Simulation summary

Formula  Symmetry  System  Functional  Remark  Formation energy E_f [eV]
Mg3CdZn2O6  C222  neutral Mg interstitial, 24-atom cell, from the pure elements  r²SCAN  -  2.46
SiC  Amm2  neutral point defect Vac_C (next to 4 Si), 48-atom cell, C-rich  optB88-vdW  doubtful: it includes the strain energy of another functional's geometry  1.57
TiTaRu6  P4/mmm  neutral Ta vacancy, 32-atom cell, from the pure elements  PBEsol  -  3.90
Ti2IrNiCu2Al2  P-4m2  neutral point defect Al_Ir, 32-atom cell, from the pure elements  r²SCAN  -  1.88